Simulation summary

A (010)-oriented surface of Ge1 In1 La2 (No. 38) (4.6-Å-thick slab) was studied in r²SCAN+D3(BJ)-ATM, where its computed energy gap equals 0.0 eV.